r²SCAN+D3(BJ)-ATM run on tetragonal ordered KTa0.5Nb0.5O3 (space group #123), ruthenium at the niobium position, 1/4 substitution finished: computed ε(lowest unoccupied) − ε(highest occupied) = 0.827 eV